DFT results

Q: What does PW6B95-D3(BJ)//ωB97X-D3(BJ) give for an intermediate of the gas-phase addition Nb((CH3)3CN)(N(CH3)2)3 + BCl3 → Nb(BCl2NC(CH3)3)(N(CH3)2)3Cl (singlet, with both the old and the new bonds) (remark: not checked against measurements)?
A: The H(298 K) − ΣH(free reactants, 298 K) is -136.5 kJ/mol.

Task: estimate the r2SCAN-D4//ωB97X-D3(BJ) result for an intermediate complex in the gas-phase oxidative addition reaction of RuCl2(CO)2 with SiH2Cl2 yielding RuH(SiHCl2)Cl2(CO)2 (singlet spin state, old bonds retained alongside the new) (remark: not checked against measurements).
Answer: H(298 K) − ΣH(free reactants, 298 K) -66.4 kJ/mol

Task: estimate the PW6B95-D3(BJ)//ωB97X-D3(BJ) result for the product complex of the gas-phase abstraction MoF6 + GeH3 → MoF5 + GeH3F (doublet) (remark: not checked against measurements).
Answer: H(298 K) − ΣH(free reactants, 298 K) -243.1 kJ/mol

Q: What does ωB97M-V//ωB97X-D3(BJ) give for the reactant complex of the gas-phase ligand exchange Ir(Me-amd)(CO)2 + Al(CH3)3 → Ir(CH3)(CO)2 + Al(Me-amd)(CH3)2 (singlet; Me-amd: N,N'-dimethylacetamidinate) (remark: not checked against measurements)?
A: The H(298 K) − ΣH(free reactants, 298 K) is -93.1 kJ/mol.

Task: estimate the PBE0-D3(BJ)//ωB97X-D3(BJ) result for the reactant complex of the gas-phase addition MoO2Br2 + SiH3N(CH3)2 → MoO(N(CH3)2)(SiH3O)Br2 (multiplicity: singlet) (remark: not checked against measurements).
Answer: H(298 K) − ΣH(free reactants, 298 K) -53.2 kJ/mol

Task: estimate the PW6B95-D3(BJ)//ωB97X-D3(BJ) result for the product complex of the gas-phase abstraction Ru(EtCp)2 + F → Ru(cyclo[C(CH2CH2)CHCHCHCH])(EtCp) + HF (doublet state) (remark: not checked against measurements).
Answer: H(298 K) − ΣH(free reactants, 298 K) -170.4 kJ/mol

Q: What does PW6B95-D3(BJ)//ωB97X-D3(BJ) give for the gas-phase MoO2(C2H5)Cl···Zn(C2H5)2 adduct formed prior to ligand exchange to MoO2(C2H5)2 and Zn(C2H5)Cl (multiplicity: singlet) (remark: not checked against measurements)?
A: The H(298 K) − ΣH(free reactants, 298 K) is -28.6 kJ/mol.

Q: What does r2SCAN-D4//ωB97X-D3(BJ) give for the product complex of the gas-phase ligand exchange Al(CH3CH(CH3)O)(CH3)2 + Ga(CH3)3 → Al(CH3)3 + Ga(CH3CH(CH3)O)(CH3)2 (multiplicity: singlet) (remark: not checked against measurements)?
A: The H(298 K) − ΣH(free reactants, 298 K) is -115.2 kJ/mol.

Task: estimate the PW6B95-D3(BJ)//ωB97X-D3(BJ) result for the product complex for the gas-phase ligand-exchange reaction AlF3 + SiCl(CH3)3 → AlClF2 + SiF(CH3)3 (multiplicity: singlet) (remark: not checked against measurements).
Answer: H(298 K) − ΣH(free reactants, 298 K) -122.5 kJ/mol

Q: What does ωB97M-V//ωB97X-D3(BJ) give for the reactant complex of the gas-phase reaction MoCp2 + Si(NH2)(OSiH3)3 → MoH(NHSi(OSiH3)3)Cp2 (triplet; second reactant: a molecular model of an amino group on oxide; surface modeled: silicon oxynitride) (remark: not checked against measurements)?
A: The H(298 K) − ΣH(free reactants, 298 K) is -31.2 kJ/mol.

Q: What does r2SCAN-D4//ωB97X-D3(BJ) give for the pre-reaction complex of the gas-phase oxidative addition RhCl(PF3) + PH3 → RhH(PH2)Cl(PF3) (2S+1 = 3) (remark: not checked against measurements)?
A: The H(298 K) − ΣH(free reactants, 298 K) is -115.1 kJ/mol.

Task: estimate the PW6B95-D3(BJ)//ωB97X-D3(BJ) result for the product complex of the gas-phase silylation Ta((CH3)3CN)(N(CH3)2)3 + SiHCl3 → Ta((CH3)3CN)(N(CH3)2)2(SiCl3) + HN(CH3)2 (singlet) (remark: not checked against measurements).
Answer: H(298 K) − ΣH(free reactants, 298 K) -48.6 kJ/mol

Q: What does PBE0-D3(BJ)//ωB97X-D3(BJ) give for the pre-reaction complex of the gas-phase oxidative addition W(CO)5 + H2S → WH(SH)(CO)5 (multiplicity: singlet) (remark: not checked against measurements)?
A: The H(298 K) − ΣH(free reactants, 298 K) is -114.8 kJ/mol.

Task: estimate the PBE0-D3(BJ)//ωB97X-D3(BJ) result for the reactant complex of the gas-phase ligand exchange Ru(CH3)Cp(CO)2 + AlCl3 → RuCpCl(CO)2 + Al(CH3)Cl2 (multiplicity: singlet) (remark: not checked against measurements).
Answer: H(298 K) − ΣH(free reactants, 298 K) -67.3 kJ/mol

Task: estimate the ωB97M-V//ωB97X-D3(BJ) result for the product complex of the gas-phase ligand exchange Al(C2H5)Cl2 + Zn(C2H5)2 → Al(C2H5)2Cl + Zn(C2H5)Cl (singlet) (remark: not checked against measurements).
Answer: H(298 K) − ΣH(free reactants, 298 K) -116.9 kJ/mol

Q: What does ωB97M-V//ωB97X-D3(BJ) give for the product complex of the gas-phase protolysis Ru(dmpd)2 + HI → Ru(dmpd)I + Hdmpd (singlet; Hdmpd: 2,4-dimethyl-1,3-pentadiene, dmpd: 2,4-dimethylpentadienyl) (remark: not checked against measurements)?
A: The H(298 K) − ΣH(free reactants, 298 K) is -96.9 kJ/mol.